DFT-r2SCAN predicts that a dilute Cu solute in Zr5Te4 (I4/m) (remark: it replaces Zr) has a heat of solution at saturation of 1.11 eV and a change of volume of -8.4 Å³ per solute atom.